Simulation summary

With r²SCAN+rVV10, we obtain for a single SnSe sheet adopting the SnS crystal structure (at +4% strain along the zigzag axis with the other axis held, uniform polarization reversal at fixed lattice, s is the path length over all atoms) (remark: not checked against measurements) a polar displacement of the metals along the armchair axis at s = 0.11 Å of 0.34 Å, a polar displacement of the metals along the armchair axis at s = 0.24 Å of 0.26 Å, a polar displacement of the metals along the armchair axis at s = 0.34 Å of 0.18 Å, a polar displacement of the metals along the armchair axis at s = 0.47 Å of 0.09 Å and a polar displacement of the metals along the armchair axis at s = 0.56 Å of 0.00 Å.